Calculated properties

r2SCAN predicts that substitutional Cl on the C site at the Si core of the basal 90° Shockley partial dislocation in silicon carbide (#186) (4H polytype, Burgers vector 1/3⟨1-100⟩, line along ⟨11-20⟩, glide plane (0001), core structure: glide set, with the double-period reconstruction, one defect per 12.3 Å of line) has a nearest-neighbor distance of Cl at the dislocation core, charge state +3 of 2.30 angstrom, a Loewdin partial charge of the chlorine atom at the dislocation core, for overall defect charge +3 of 0.03 e, a distance of the lowest-energy site from the dislocation core centre, charge state +3 of 3.1 angstrom and a percentage excess in Voronoi volume, in the pristine core, at its preferred site in charge state +3 of 13.0 %.